First-principles data

According to PBEsol, ZrO2: monoclinic ZrO2 with 3 O removed, in charge state +1, structure b2327a has an E − E$_{initial}$ of -0.53 eV.
At the r²SCAN level, ThCuAu2 (Pmmn) shows an E$_{f}$ of -0.50 eV per atom.
According to PBEsol, Al2O3: α-Al2O3 with 4 N added and 2 O removed, in charge state −2, structure 7f8c77 has an E − E$_{initial}$ of 1.32 eV.
At the r2SCAN+rVV10 level, the (100) surface of Ra2ZnP2 (Ibam) shows an ionization energy calculated with the slab's functional of 2.45 eV and an EA (slab functional) of 1.54 eV.
At the PBEsol level, MoS2: monolayer MoS2 with 2 Ni and 1 Re added, and 1 Mo and 1 S removed, structure d2f6d5 shows an E − E$_{initial}$ of 0.09 eV.
According to GGA-PBE, Na2Ta3Se6 (P-62m) has a density ρ of 7.14 g/cc, an E$_{coh}$ per atom of 4.79 eV per atom and a total DOS at the Fermi energy of 0.34 per eV per atom.
At the r²SCAN level, BaSrAl6 (Pmma) shows an E$_{f}$ of -0.25 eV per atom.
At the mBJ level, Ac$_{2}$TeS$_{2}$ (P$\bar{3}$m1) shows a calculated offset of the smallest direct gap above E$_{g}$ from the modified Becke–Johnson (mBJ) potential of 0.34 eV.
According to vdW-DF-cx, the lithium titanium chloride Li$_{2}$TiCl$_{6}$ (C2/m) has a calculated E$_{g}$ (direct) of 1.91 eV.
According to r²SCAN, ScNi3 (R-3m) has an E$_{f}$ of -0.40 eV per atom.
At the RPBE energies in a Boltzmann average over cells with 0 to 3 CO level, the Au$_{3}$Pd/Re(0001) surface (T = 0 °C) shows a fractional coverage of CO of 0.24 ML.
According to r²SCAN, the yttrium aluminum oxide YAlO$_{3}$ (Imma) has a K$_{0}$ of 207 GPa. Experimentally, YAlO3 (GdFeO3-type perovskite, Pnma) has a bulk modulus of 192 GPa (isothermal, from high-pressure compression).